Simulation summary

Crystal & Case & Method & Remark & Result \\
\hline
unsupported ultrathin film of alpha-phase Ga$_2$O$_3$ (corundum, R$\bar{3}$c) consisting of 5 cation layers parallel to (0001) & indexed on a 5.0 × 5.0 × 13.4 Å cell, bare & r²SCAN+rVV10 & not checked against measurements & average bond length of 3-fold coordinated surface O 1.89 angstrom; mean Bader charge q$_B$ of μ_3-O at the surface -1.26 e \\
(10$\bar{1}$0) slab in vacuum with 6 cation layers cleaved from bulk wurtzite ZnO (space group P6_3mc) & at +2% biaxial strain, bare & r²SCAN+rVV10 & not checked against measurements & average bond length of 3-fold coordinated surface O 1.89 angstrom; mean Bader charge q$_B$ of μ_3-O at the surface -1.23 e; average bond length of 4-fold coordinated surface O 1.97 angstrom; mean Bader charge q$_B$ of μ_4-O at the surface -1.25 e \\
freestanding HfO$_2$ membrane with (111) faces and 5 cation layers, derived from the polar oIII polymorph (Pca2_1) & polar axis c, with 4 H2O taken up on each face per 45 Å² cell & r²SCAN+rVV10 & not checked against measurements & mean cation–O bond length for 3-coordinate O on the negatively polarized surface 2.10 angstrom; ⟨q$_{Bader}$⟩ of O bound to 3 cations at the P− face -1.31 e; mean cation–O bond length for 4-coordinate O on the negatively polarized surface 2.18 angstrom; ⟨q$_{Bader}$⟩ of O bound to 4 cations at the P− face -1.34 e; mean metal–OH distance for OH bonded to 1 metal atom at the negative polar face 2.06 angstrom; mean Bader charge on OH bonded to 1 cation at the negative polar face -0.66 e \\
freestanding Hf$_{0.5}$Zr$_{0.5}$O$_2$ membrane with (111) faces and 2 cation layers, derived from the polar oIII polymorph (Pca2_1) & polar axis c, Hf and Zr in alternate planes, with 4 × (O replaced by 2 F) on each face per 45 Å² cell & r²SCAN+rVV10 & not checked against measurements; it may have no barrier to the lower form; only metastable & mean cation–O bond length for 3-coordinate O on the negatively polarized surface 2.07 angstrom; ⟨q$_{Bader}$⟩ of O bound to 3 cations at the P− face -1.28 e; mean cation–O bond length for 4-coordinate O on the negatively polarized surface 2.21 angstrom; ⟨q$_{Bader}$⟩ of O bound to 4 cations at the P− face -1.32 e \\
freestanding ZrO$_2$ membrane with (111) faces and 3 cation layers, derived from the polar oIII polymorph (Pca2_1) & polar axis c, with 4 × (O replaced by 2 F) on each face per 46 Å² cell & r²SCAN+rVV10 & not checked against measurements; it may have no barrier to the lower form; only metastable & mean bond length of oxygen with 3 cation neighbours on the positively polarised face 2.07 angstrom; ⟨q$_{Bader}$⟩ of O_3c at the positive polar surface -1.26 e; mean bond length of oxygen with 4 cation neighbours on the positively polarised face 2.21 angstrom; ⟨q$_{Bader}$⟩ of O_4c at the positive polar surface -1.34 e \\
a free-standing (111) film of 8 cation layers cut from cubic (fluorite, Fm-3m) CeO2 & bare & r²SCAN+rVV10 & not checked against measurements & average bond length of 3-fold coordinated surface O 2.34 angstrom; mean Bader charge q$_B$ of μ_3-O at the surface -1.19 e; average bond length of 4-fold coordinated surface O 2.34 angstrom; mean Bader charge q$_B$ of μ_4-O at the surface -1.18 e \\
unsupported (001) thin film of brookite-phase TiO$_2$ with 6 cation layers & indexed on a 9.2 × 5.4 × 5.1 Å cell, with 2 × (O replaced by 2 F) on each face per 50 Å² cell & r²SCAN+rVV10 & not checked against measurements & average M–O_3c bond length at the lower-vacuum-level surface 1.97 angstrom; average Bader charge of O bonded to 3 cations at the surface with the lower vacuum level -1.16 e \\
a free-standing (01-12) film of 8 cation layers cut from α (corundum, R-3c) Al2O3 & indexed on a 4.8 × 4.8 × 13.0 Å cell, in-plane lattice relaxed, with areas as cut, bare & r²SCAN+rVV10 & not checked against measurements & average bond length of 3-fold coordinated surface O 1.84 angstrom; mean Bader charge q$_B$ of μ_3-O at the surface -1.65 e; average bond length of 4-fold coordinated surface O 1.92 angstrom; mean Bader charge q$_B$ of μ_4-O at the surface -1.68 e \\